{"compound": "monoclinic NiP2", "space_group": "C2/c", "method": "HSE06", "remark": "doubtful: the k-points may have missed a band edge, or a crossing of bands", "calculated smallest direct gap [eV]": 1.567, "measured": "optical gap 0.73 eV (298 K)"}